We ran HISS on an O vacancy with added F near the interface of monoclinic HfO2(001) on amorphous SiO2 (0.6 Å deep in a-SiO2, measured from interface 1) (remark: one site in one model; not checked against measurements) and found that its energy required to remove the F atom to a free neutral atom at fixed defect charge +1 is 6.92 eV, its energy required to remove the F atom to a free neutral atom at fixed defect charge 0 is 4.86 eV, its binding energy (positive if bound) relative to a free F atom (Fermi level at the VBM of monoclinic HfO2) is 1.36 eV and its binding energy (positive if bound) relative to a free F atom (Fermi level at mid-gap of monoclinic HfO2) is 4.62 eV.

We ran DFT-HSE06 on the Si_2Ge≡Ge• dangling bond with added F, near the SiO2/relaxed Si0.5Ge0.5(001) interface (1.4 Å from interface 1 on the Si0.5Ge0.5 side) (remark: one site in one model; the site was built around H, so may be tight; a lower structure may be missing; not checked against measurements) and found that its energy required to remove the F atom to a free neutral atom at fixed defect charge 0 is 4.52 eV, its F BE w.r.t. isolated atom (Fermi level at Si0.5Ge0.5 VB maximum, positive = bound) is 4.48 eV, its energy gain on capture of a neutral F atom from vacuum (Fermi level at the centre of the Si0.5Ge0.5 gap, positive if exothermic) is 4.52 eV and its E_b vs. free F atom (E_F = E_c of Si0.5Ge0.5, > 0 if bound) is 4.20 eV.

We ran HISS on a V_O–F complex near the Si(001)/HfO2 interface (d = 1.1 Å from interface 1 (upper Si(001)/a-HfO2 interface) into amorphous HfO2) (remark: one site in one model; not checked against measurements) and found that its E_b vs. free F atom (E_F = E_V of Si, positive if bound) is 6.43 eV and its binding energy relative to an isolated F atom with the Fermi level at Si midgap (positive = bound) is 5.73 eV.

When a V_N–F complex near the Si(001)/Si3N4 interface (0.3 Å deep in a-Si3N4, measured from interface 1) is calculated with HISS (remark: one site in one model; the defect moves or rebonds away from this site; includes a wider rearrangement of the stack; its depth differs with its charge; not checked against measurements), the E_b vs. free F atom (E_F = E_C of Si, positive if bound) is 6.15 eV.

We ran HISS on nitrogen on the oxygen site with added fluorine near the interface of a-Al2O3 on a-InGaZnO4 (0.2 Å deep in a-InGaZnO4, measured from interface 1) (remark: one site in one model; its depth differs with its charge; not checked against measurements) and found that its energy required to remove the F atom to a free neutral atom at fixed defect charge +1 is 4.05 eV, its energy required to remove the F atom to a free neutral atom at fixed defect charge 0 is 3.89 eV, its energy required to remove the F atom to a free neutral atom at fixed defect charge -1 is 4.09 eV and its dissociation energy for release of a free F atom, E_F = E_CBM of a-InGaZnO4 is 4.60 eV.

When an N vacancy with added F near the Al2O3/GaN(0001) interface (Al2O3/GaN interface 1, gallium-polar (0001) orientation of the GaN, 1.5 Å into the GaN) is calculated with DFT-r2SCAN (remark: one site in one model; the defect moves or rebonds away from this site; includes a wider rearrangement of the stack; a lower state of another sort isn't counted; not checked against measurements), the F BE w.r.t. isolated atom (Fermi level at GaN VB maximum, positive = bound) is 3.43 eV.

We ran DFT-HSE06 on an N dangling bond (backed by two Si) with added F near the interface of Si3N4 on the polar faces of GaN (2.5 Å into the amorphous Si3N4 from interface 2, the N face, (000-1), of GaN against Si3N4) (remark: one site in one model; the site was built around H, so may be tight; a lower structure may be missing; the passivant doesn't stay bonded at the defect; the defect moves or rebonds away from this site; not checked against measurements) and found that its energy required to remove the F atom to a free neutral atom at fixed defect charge +1 is 5.62 eV, its energy required to remove the F atom to a free neutral atom at fixed defect charge 0 is 5.20 eV, its F BE w.r.t. isolated atom (Fermi level at GaN VB maximum, positive = bound) is 6.40 eV, its energy gain on capture of a neutral F atom from vacuum (Fermi level at the centre of the GaN gap, positive if exothermic) is 5.62 eV and its E_b vs. free F atom (E_F = E_c of GaN, > 0 if bound) is 3.92 eV.

We ran DFT-r2SCAN on V_O–F complex near the a-La2O3/a-SiO2 interface (6.1 Å deep in a-La2O3, measured from interface 1) (remark: one site in one model; a nearby site is lower; a lower state of another sort isn't counted; a lower structure may be missing; not checked against measurements) and found that its E_b(F) at E_F = E_V of a-La2O3 (vs. free F atom, E_b > 0 means bound) is 5.90 eV.

We ran DFT-HSE06 on an O vacancy with added F near the interface of SiO2 on the polar faces of 4H-SiC (0.7 Å into the amorphous SiO2 from interface 2, the C face, (000-1), of 4H-SiC against SiO2) (remark: one site in one model; its depth differs with its charge; not checked against measurements) and found that its energy required to remove the F atom to a free neutral atom at fixed defect charge 0 is 4.58 eV, its energy required to remove the F atom to a free neutral atom at fixed defect charge -1 is 6.76 eV, its BE vs. free F atom (E_F at 4H-SiC VB edge, positive = bound) is 4.58 eV, its binding energy relative to an isolated F atom with the Fermi level at midgap of 4H-SiC (positive = bound) is 4.58 eV and its binding energy relative to an isolated F atom with the Fermi level at the conduction band minimum of 4H-SiC (positive = bound) is 5.92 eV.

We ran DFT-r2SCAN on a V_N–F complex near the Si(001)/Si2N2O interface (distance from interface 1 into the Si: 0.2 Å) (remark: one site in one model; not checked against measurements) and found that its energy required to remove the F atom to a free neutral atom at fixed defect charge 0 is 5.21 eV, its energy required to remove the F atom to a free neutral atom at fixed defect charge -1 is 4.28 eV, its binding energy relative to an isolated F atom with the Fermi level at Si midgap (positive = bound) is 5.21 eV and its E_b vs. free F atom (E_F = E_C of Si, positive if bound) is 4.98 eV.

We ran HISS on an As vacancy with added F near the interface of pseudomorphic In0.5Ga0.5As on InP(001) (0.8 Å into the In0.5Ga0.5As from interface 1) (remark: one site in one model; its depth differs with its charge; not checked against measurements) and found that its energy required to remove the F atom to a free neutral atom at fixed defect charge 0 is 5.31 eV and its E_b vs. free F atom (E_F = E_c of In0.5Ga0.5As, > 0 if bound) is 5.28 eV.

We ran HISS on V_O–F complex near the a-ZrO2/a-Al2O3 interface (1.9 Å deep in a-Al2O3, measured from interface 1) (remark: one site in one model; a lower structure may be missing; not checked against measurements) and found that its E_b(F) at E_F = E_V of a-ZrO2 (vs. free F atom, E_b > 0 means bound) is 0.82 eV and its energy released on binding a free F atom, with the Fermi level at mid-gap of amorphous ZrO2 is 3.75 eV.

When C on O's site with added F near the interface of amorphous HfO2 on amorphous In2O3 (6.4 Å into the amorphous In2O3 from interface 1) is calculated with DFT-r2SCAN (remark: one site in one model; includes a wider rearrangement of the stack; a lower state of another sort isn't counted; an unsure charge correction; its depth differs with its charge; not checked against measurements), the E_b(F) at E_F = E_V of a-In2O3 (vs. free F atom, E_b > 0 means bound) is 3.20 eV, the energy released on binding a free F atom, with the Fermi level at mid-gap of amorphous In2O3 is 3.76 eV and the dissociation energy for release of a free F atom, E_F = E_CBM of a-In2O3 is 4.32 eV.